Calculated properties

r2SCAN predicts that Ni5Rh4Ir (C2/m) has a C46 of 5.3 GPa.
r2SCAN gives MgIn4 (I4/m) a C16 of -1.7 GPa.
r2SCAN gives K6U2Mo4O21 (P-1) a C24 of -0.3 GPa, a C25 of -2.5 GPa, a C26 of -4.5 GPa, a C34 of 3.8 GPa, a C35 of -5.7 GPa and a C36 of 1.2 GPa.
r2SCAN predicts that NbRhAl (P63/mmc) has a C11 of 310 GPa, a C12 of 164 GPa, a C13 of 115 GPa, a C33 of 357 GPa and a C44 of 36.8 GPa.
r2SCAN+rVV10 gives CuC3NH4I (P-1) a C45 of 2.7 GPa, a C46 of 3.4 GPa and a C56 of -0.2 GPa.
r2SCAN+rVV10 gives C32H32N2 (P-1) a C45 of 0.6 GPa, a C46 of -0.6 GPa and a C56 of -0.6 GPa.
r2SCAN predicts that Sc3WFe8 (R3m) has a C11 of 256 GPa, a C12 of 80.3 GPa, a C13 of 72.7 GPa, a C33 of 268 GPa, a C44 of 78.3 GPa and a C14 of -12.3 GPa.
r2SCAN+rVV10 gives In2GaF5 (I4mm) a C11 of 21.7 GPa, a C12 of 14.4 GPa, a C13 of 12.5 GPa, a C33 of 19.8 GPa, a C44 of 4.4 GPa and a C66 of 3.5 GPa.
r2SCAN+rVV10 predicts that Sr2MgAs2 (Cmc21) has a C44 of 25.9 GPa, a C55 of 36.9 GPa and a C66 of 34.9 GPa.
r2SCAN predicts that Ta2NiAs (P21/m) has a C11 of 344 GPa, a C12 of 171 GPa, a C13 of 163 GPa, a C22 of 369 GPa, a C23 of 167 GPa and a C33 of 319 GPa.
r2SCAN gives Zr2VCo2 (Immm) a C44 of 36.4 GPa, a C55 of 27.5 GPa and a C66 of 51.8 GPa.
r2SCAN gives Er2Zn(SO4)2(TeO3)2 (P-1) a C44 of 41.6 GPa, a C55 of 42.6 GPa, a C66 of 27.9 GPa, a C14 of 5.7 GPa, a C15 of -9.9 GPa and a C16 of 16.8 GPa.
r2SCAN+rVV10 predicts that Ca3Pt (Cmcm) has a C44 of 13.4 GPa, a C55 of 24.7 GPa and a C66 of 17.7 GPa.
r2SCAN predicts that Sc6SiAs2Se3 (C2/m) has a C44 of 79.2 GPa, a C55 of 52.0 GPa, a C66 of 48.6 GPa, a C15 of 14.2 GPa, a C25 of -6.9 GPa and a C35 of -5.3 GPa.
r2SCAN+rVV10 predicts that SrBiSe3 (C2/m) has a C46 of 2.3 GPa.
r2SCAN predicts that CeCoC2 (Cc) has a C11 of 245 GPa, a C12 of 83.5 GPa, a C13 of 91.6 GPa, a C22 of 241 GPa, a C23 of 89.4 GPa and a C33 of 370 GPa.
r2SCAN gives SrBe2(PO4)2 (P21/c) a C46 of -6.3 GPa.
r2SCAN predicts that Y4PtAl3 (Pmm2) has a C11 of 76.1 GPa, a C12 of 56.3 GPa, a C13 of 56.1 GPa, a C22 of 122 GPa, a C23 of 51.9 GPa and a C33 of 127 GPa.
r2SCAN predicts that Sc2Zr3NbN6 (C2/m) has a C11 of 470 GPa, a C12 of 134 GPa, a C13 of 156 GPa, a C22 of 470 GPa, a C23 of 158 GPa and a C33 of 449 GPa.
r2SCAN gives BaAg2MgV2O8 (P-3) a C15 of -1.1 GPa.
r2SCAN+rVV10 predicts that Sb2S3 (P-1) has a C11 of 35.7 GPa, a C12 of 16.0 GPa, a C13 of 5.3 GPa, a C22 of 24.3 GPa, a C23 of 5.7 GPa and a C33 of 27.0 GPa.
r2SCAN predicts that La12Y3In (P4/mmm) has a C11 of 43.5 GPa, a C12 of 20.0 GPa, a C13 of 20.5 GPa, a C33 of 46.8 GPa, a C44 of 26.7 GPa and a C66 of 28.2 GPa.
r2SCAN+U gives Mn2Ti3V(PO4)6 (P1) a C11 of 195 GPa, a C12 of 103 GPa, a C13 of 100 GPa, a C22 of 216 GPa, a C23 of 101 GPa and a C33 of 224 GPa.
r2SCAN+rVV10 predicts that GeSb2Se4 (R3m) has a C11 of 92.6 GPa, a C12 of 27.9 GPa, a C13 of 21.5 GPa, a C33 of 37.3 GPa, a C44 of 23.9 GPa and a C14 of 12.1 GPa.